Simulation summary

## vacancy-ordered double perovskite rubidium hexabromostannate(IV), under biaxial strain of -2.25% in the (001) plane
CHGNet 0.3.0+D3(BJ) (machine-learned potential) results
strain energy per atom: 1.374 meV/atom
average in-plane stress (σxx + σyy)/2 (tensile > 0): -0.296 GPa

## orthorhombic TiNiSi in Pnma, -1% biaxial strain in the (001) plane
PET-OMAD-S (machine-learned potential) results
strain energy per atom: 2.576 meV/atom
average in-plane stress (σxx + σyy)/2 (tensile > 0): -3.285 GPa

## Ga2Al5As7 in C2, under biaxial strain of +3% in the (100) plane
GFN1-xTB (tight binding) results
strain energy per atom: 10.34 meV/atom
average in-plane stress (σxx + σyy)/2 (tensile > 0): 2.376 GPa

## cubic perovskite barium zirconium oxide, uniaxial strain ∥ [001]: +0.75%
rigid-ion Morse (force field) results
strain energy per atom: 0.867 meV/atom
uniaxial stress σ (positive in tension): 2.474 GPa

## Pt2Pd2GeSi3 in Pm, +1% biaxial strain in the (001) plane, other dimensions held
PET-OMAD-S (machine-learned potential) results
strain energy per atom: 3.305 meV/atom
average in-plane stress (σxx + σyy)/2 (tensile > 0): 3.396 GPa

## LaCu2Sn2 in P4/nmm, uniaxial strain ∥ [001]: +3%
DFT-PBE results
strain energy per atom: 4.198 meV/atom
uniaxial stress σ (positive in tension): 2.131 GPa

## B2NAs in P-4m2, under biaxial strain of -0.5% in the (110) plane
rSCAN results
strain energy per atom: 0.801 meV/atom
average in-plane stress (σxx + σyy)/2 (tensile > 0): -2.470 GPa

## C3Si in P-4m2, -1% biaxial strain in the (001) plane
PET-OMAD-S (machine-learned potential) results
strain energy per atom: 2.904 meV/atom
average in-plane stress (σxx + σyy)/2 (tensile > 0): -6.004 GPa